Simulation summary

MgHg2N2 (space group P-3m1), neutral Hg vacancy, 35-atom cell, from the pure elements; PBE+D3 (remark: doubtful: it includes the strain energy of another functional's geometry); E_f 0.87 eV